DFT results

According to DFT-PBEsol, the neutral point defect V_Pd (site 2 of 3) in Lu3 Pd4 [No. 148] (28-atom supercell) has a mean density of states in a window of roughly ±0.4 eV centred on EF of 0.497 states/eV per atom. At the DFT-r2SCAN level, Al2 Fe8 Si1(100) surface [No. 12] (t_film = 5.0 Å) shows a mean density of states in a window of roughly ±0.2 eV centred on EF of 0.701 states/eV per atom, an electron spin polarization in an energy window around EF of -48.91 % and a maximum local spin moment of 2.879 μB. At the DFT-r2SCAN level, Mg2 Sc1 Sn3(010) surface [No. 65] (t_film = 21.4 Å) shows a surface energy σ of 0.46 J/m2. According to DFT-HSE06, Cu1 Pd4 Sn1(010) surface [No. 12] (t_film = 8.6 Å) (remark: doubtful: it includes the strain energy of another functional's geometry) has a surface energy σ of 1.32 J/m2. At the DFT-PBEsol level, the (010) surface of Cs2PbSbH [P21/m] (7.0 Å film) shows an E_vac − E_VBM of 3.15 eV. According to DFT (LDA), cubic germanium telluride (remark: doubtful: the gap is so narrow that the bands may be crossed or inverted) has a theoretical energy gap of 0.13 eV. Measurements on GeTe (amorphous) find an optical gap of 0.7 eV (298 K, Tauc gap). At the DFT-HSE06 level, the point defect Ga_Nb in Au2 Nb1 [No. 191] (substituted fraction x = 1/9) shows a mean density of states in a window of roughly ±0.4 eV centred on EF of 0.380 states/eV per atom. According to HSE12s, the neutral point defect V_Ba (13-fold site) in Ba4 Bi1 O1 Te1 [No. 63] (28-atom supercell) has a mean density of states in a window of roughly ±0.4 eV centred on EF of 0.400 states/eV per atom. According to DFT-r2SCAN, Rh1 Ru5(001) surface [No. 12] (t_film = 8.5 Å) has a surface energy σ of 2.60 J/m2. At the DFT-PBEsol level, Mg substituting for Ag in TiMo5IrAg [Pmm2] (1 in 4) shows a mean density of states in a window of roughly ±0.4 eV centred on EF of 0.982 states/eV per atom. According to DFT-PBEsol, Ta2Mo9 [P-1] (remark: doubtful: it relaxed to a cell whose proportions differ from the given one's by over 8%) has a cell volume per atom of 15.7 Å3/atom. According to DFT-PBEsol, the neutral point defect V_Ti in Au1 Ti2 [No. 139] (27-atom supercell) has a mean density of states in a window of roughly ±0.4 eV centred on EF of 0.873 states/eV per atom.